First-principles data

Calculations on the Be-Li pair (Beᵢ–Li_Ga) in GaN (ground-state structure at each charge state q) with DD-r2SCAN (remark: not checked against measurements) yield a relaxation volume (charge +1, Fermi level at the valence band top) of 2.5 Å³, a relaxation volume (charge +1, Fermi level at the conduction band bottom) of 8.5 Å³, a slope of the formation energy with tensile biaxial strain in the (001) plane (charge +1, Fermi level at the valence band top) of -80 meV/%, a slope of the formation energy with tensile strain under uniaxial stress along [100] (charge +1, Fermi level at the valence band top, minimum over orientations) of -46 meV/% and a slope of the formation energy with tensile strain under uniaxial stress along [100] (charge +1, Fermi level at the valence band top, maximum over orientations) of 12 meV/%.